First-principles data

a single Hf adatom at an A step (with a square microfacet) of Re(0001) / r2SCAN+rVV10 / closest Re contact distance at the base of the step: 2.61 angstrom / Bader net atomic charge at the bottom of the step: 1.20 e / absolute Hirshfeld spin magnetic moment at the base of the step: 0.00 μ_B